{"formula": "Sr2BiSbO6", "sg": "R-3", "xc": "r2SCAN+D4", "static dielectric constant ε_0": 29.1}